Calculated properties

Crystal & Symmetry & Method & Electron effective mass [m_e] \\
\hline
Zn$_{4}$S$_{2}$TeSe & I$\bar{4}$2m, tetragonal & GGA-PBE & 0.12 \\